Simulation summary

Formula, Space group, Theory, Result
In3Au2Sr2, C2/m, DFT (r2SCAN), "electrons per atom (filled shells, Au 5d) 9.7; band centre from the Fermi level (filled shells, Au 5d) -4.85 eV; electrons per atom (filled shells, In 5s) 1.4; band centre from the Fermi level (filled shells, In 5s) -5.42 eV; electrons per atom (filled shells, In 5p) 2.5; band centre from the Fermi level (filled shells, In 5p) -2.62 eV"
SrPTe3, P21/c, r2SCAN+rVV10, theoretical least direct gap with spin-orbit coupling 1.49 eV
cobalt(II) telluride, P63/mmc, DFT (r2SCAN), unscreened plasma energy of free electrons 2.08 eV; lowest plasmon 19.70 eV; sunlight absorbed by an opaque piece 48 %; daylight through a 10 nm film 29 %; mean interband ε2 from 800 to 2500 nm 36
Al2AuPdSr, P4/nmm, DFT (r2SCAN), permittivity at 633 nm (ε1) -8.3; permittivity at 633 nm (ε2) 15
Rb4CuSb2Cl12, C2/m, r2SCAN+rVV10, formation energy -1.61 eV per atom
Y13La3O24, C2, hybrid DFT (HSE06), theoretical least direct gap 5.38 eV; theoretical band gap with spin-orbit coupling 5.20 eV
MgNiVO9P2, Pnma, r2SCAN+U, electron effective mass 9.40 electron masses
C16H20N2, P21/c, r2SCAN+rVV10 shifted to the HSE06 gap, onset of direct absorption at 1 per μm 3.78 eV; theoretical onset above band gap 0.01 eV; onset of direct absorption at 10 per μm 4.02 eV; direct absorption at 589 nm 0.00 per μm; efficiency of an ideal solar cell 0.5 μm thick by direct absorption 0.3 %
CuPd3F9, Cc, r2SCAN+U, formation energy -1.41 eV per atom
Pt6VTi, P4/mmm, DFT (r2SCAN), "sizes of spin moments (with spin-orbit coupling, V) 1.73 μB; net spin moment (with spin-orbit coupling) 1.60 μB per formula unit"
ZrAm6O12, R-3, DFT (r2SCAN), mean Bader charge (Am) 2.17 e; mean Bader charge (Zr) 2.66 e; mean Bader charge (O) -1.31 e
YLa2, R-3m, DFT (r2SCAN), width of hyperbolic range 0.00 eV; mean interband ε2 from 800 to 2500 nm 50
Au7InAl2, I4/mmm, DFT (r2SCAN), formation energy -0.25 eV per atom
InNbHf2, P4/mmm, DFT (r2SCAN), interband ε2 (0.5 eV) 30; interband ε2 (0.75 eV) 27; interband ε2 (1 eV) 26; interband ε2 (1.25 eV) 20; interband ε2 (1.5 eV) 16; interband ε2 (2 eV) 18
CuNiCa, Cm, DFT (r2SCAN), unscreened plasma energy of free electrons 3.99 eV; least unscreened plasma energy over polarisations 2.98 eV; lowest plasmon 8.17 eV; plasmonic quality −ε1/ε2 at 633 nm 0.39; sunlight absorbed by an opaque piece 42 %; daylight through a 10 nm film 33 %
GaSc7I12, R-3, r2SCAN+rVV10, "electrons per atom (filled shells, I 5p) 5.3; band centre from the valence band top (filled shells, I 5p) -4.35 eV"
RhRuZrHf, F-43m, DFT (r2SCAN), colour CIELAB (L*) 71; colour CIELAB (a*) 4; colour CIELAB (b*) 3; colour CIELAB (C*) 5
Sr2BaTe3, Immm, r2SCAN+SOC, valence split off energy 0.84 eV; valence spin splitting 0.00 meV; valence spin splitting coefficient α 0.00 eV Å; conduction spin splitting 0.00 meV; conduction spin splitting coefficient α 0.00 eV Å
HgGaAlSe2S2, C2, hybrid DFT (HSE06), theoretical band gap 2.36 eV
C14H11N2O11Tb, P-1, r2SCAN+rVV10, electron effective mass 5.70 electron masses
Pd7Ca, Fm-3m, DFT (r2SCAN), interband ε2 (3 eV) 9.6; interband ε2 (5 eV) 4.9
CrScF6, Fm-3m, r2SCAN+U, mean Bader basin volume (Sc) 8.1 Å³; mean Bader basin volume (Cr) 7.4 Å³; mean Bader basin volume (F) 15.7 Å³
BeFeSi, Fdd2, DFT (r2SCAN), electron density of states mass 5.4 m_e; effective density of conduction states at 300 K 3.2e+20 per cm³; distance to the next conduction band 0.14 eV; hole mass 3.2 m_e; hole density of states mass 15 m_e; effective density of valence states at 300 K 1.5e+21 per cm³
IrPtMnO6, P-31c, r2SCAN+U, theoretical band gap with spin-orbit coupling 0.00 eV